Simulation summary

## Ir(111) (clean surface), surface Ir atom (bonded to 2 H and 9 Ir; 0.1 Å above the adsorbate-free surface's top heavy atom) beside reacted H2 (split into 2 × H (on Ir)), coverage 0.98 per nm²
RPBE ΔSCF on r2SCAN+rVV10 geometries results
remark: other products may be lower
binding energy of the Ir 4f7/2 photoemission line (zero at the Fermi level, calibrated using one measured line): 60.35 eV
ΔBE(Ir 4f7/2) vs. the substrate peak: -0.45 eV